Calculated properties

- LiCa2TcH6 [Fm-3m], neutral H vacancy, 40-atom cell, from the pure elements: DFT (r2SCAN) energy of formation 1.7 eV
- CdZn3Te4 [Pmm2], neutral Zn vacancy (site 1 of 2), 32-atom cell, from the pure elements: WC (remark: doubtful) energy of formation 1.7 eV
- Hf1 Mg3 Sc4 [P4/mmm], neutral missing Sc atom (v_{Sc}) (next to 4 Hf, 4 Mg and 4 Sc), 32-atom host supercell, chemical potentials taken from the elemental phases: DFT (PBEsol) energy of formation 2.1 eV
- Ir1 Mo1 V14 [P4/mmm], neutral missing vanadium atom (Va_{V}) (site 3 of 5), 32-atom host supercell, chemical potentials taken from the elemental phases: PET-OMAD-S (machine-learned potential) energy of formation 2.2 eV
- Ag1 In1 Sn1 [P2/m], neutral missing In atom (v_{In}), 24-atom host supercell, chemical potentials taken from the elemental phases: DFT (r2SCAN) energy of formation 0.6 eV
- Cu4 Ni3 [I4/mmm], neutral missing Ni atom (v_{Ni}) (next to 8 Cu and 4 Ni), Ni-rich environment, 35 atoms per supercell: DFT (PBEsol) energy of formation 1.3 eV
- Mo1 Nb2 Ta1 W4 [Pmmm], neutral missing Mo atom (v_{Mo}), 32-atom host supercell, chemical potentials taken from the elemental phases: SevenNet-0 (machine-learned potential) energy of formation 2.6 eV
- Au1 In1 Sb1 [F-43m], neutral In on the Au site (In_{Au}), 48-atom host supercell, chemical potentials taken from the elemental phases: OFR2 (remark: doubtful: it includes the strain energy of another functional's geometry) energy of formation 0.5 eV
- Na2CdPbO4 [P2/m], neutral Na vacancy (site 2 of 2), 32-atom cell, from the pure elements: DFT (r2SCAN) energy of formation 4.1 eV
- In1 N8 Sc1 Y6 [P2/m], neutral Sc interstitial (Sc_{i}), 32-atom host supercell, chemical potentials taken from the elemental phases: vdW-DF3-opt2 (remark: doubtful: it includes the strain energy of another functional's geometry) energy of formation 4.1 eV
- Ge3 N8 Si1 Zr2 [Imm2], neutral missing Ge atom (v_{Ge}) (4-fold site), 28-atom host supercell, chemical potentials taken from the elemental phases: hybrid DFT (HSE06) (remark: doubtful: it includes the strain energy of another functional's geometry) energy of formation 7.4 eV
- HfPdSn [P63mc], neutral Sn-on-Hf antisite, 36-atom cell, from the pure elements: hybrid DFT (HSE06) (remark: doubtful: it includes the strain energy of another functional's geometry) energy of formation 2.4 eV
- Cu4 Pd1 Y5 [P4/mmm], neutral missing Y atom (v_{Y}) (site 3 of 3), 40-atom host supercell, chemical potentials taken from the elemental phases: PET-OMat-S (machine-learned potential) energy of formation 2.0 eV
- Co1 Ge1 Mg1 Ru1 [F-43m], neutral Ge on the Ru site (Ge_{Ru}), 32-atom host supercell, chemical potentials taken from the elemental phases: PET-OMat-S (machine-learned potential) energy of formation 1.3 eV
- Co1 Ni2 Si4 V2 [P3m1], neutral missing Ni atom (Va_{Ni}) (next to 7 Si and 1 V), 36-atom host supercell, chemical potentials taken from the elemental phases: DFT (r2SCAN) (remark: doubtful: it includes the strain energy of another functional's geometry) energy of formation 3.0 eV
- CmPt2 [Fd-3m], neutral missing Pt atom (v_{Pt}), Cm-rich limit, supercell of 24 atoms: DFT (PBEsol) energy of formation 1.2 eV
- B6 N5 P1 [Pmm2], neutral missing B atom (v_{B}) (site 4 of 4), 48-atom host supercell, chemical potentials taken from the elemental phases: DFT (PBEsol) energy of formation -0.4 eV
- Ir3 Si7 [Im-3m], neutral missing Si atom (v_{Si}) (next to 4 Ir), Ir-rich environment, 40 atoms per supercell: SevenNet-0 (machine-learned potential) energy of formation -1.4 eV
- NaCr5Se8 [C2/m], neutral Se vacancy (site 1 of 4), 28-atom cell, from the pure elements: hybrid DFT (HSE06) (remark: doubtful: it includes the strain energy of another functional's geometry) energy of formation 2.2 eV
- In1 Nb3 [P4/mmm], neutral missing In atom (v_{In}), Nb-rich environment, 32 atoms per supercell: DFT (r2SCAN) energy of formation 2.5 eV
- Cu5 Na8 O10 [Cm], neutral missing Na atom (v_{Na}) (site 4 of 5), 46-atom host supercell, chemical potentials taken from the elemental phases: DFT (r2SCAN) energy of formation 1.8 eV
- Ag2 Ca1 Ge2 [I4/mmm], neutral Ge on the Ag site (Ge_{Ag}), 25-atom host supercell, chemical potentials taken from the elemental phases: mBEEF (remark: doubtful: it includes the strain energy of another functional's geometry) energy of formation 0.5 eV
- C1 Hf2 N1 [R3m], neutral N on the C site (N_{C}), 28-atom host supercell, chemical potentials taken from the elemental phases: DFT (PBEsol) energy of formation -2.5 eV
- Ir3 Mo1 Zr4 [I4/mmm], neutral missing Zr atom (v_{Zr}), 32-atom host supercell, chemical potentials taken from the elemental phases: hybrid DFT (HSE06) (remark: doubtful: it includes the strain energy of another functional's geometry) energy of formation 4.2 eV